DFT results

Within r2SCAN, the (210) GePd4Si surface (space group Pnma) is found to have a surface energy per unit area of 1.39 J/m^2.
The point defect Cl_i in C2HfTa (space group R-3m) was studied in r2SCAN (remark: with one C atom pushed out of its site), where its effective volume of one added chlorine atom equals 23.6 Å³.